Within r2SCAN+rVV10, TiVCSi [P-3m1] (-1.6% uniaxial strain along [0001]) is found to have a volume of 11.9 Å³ per atom.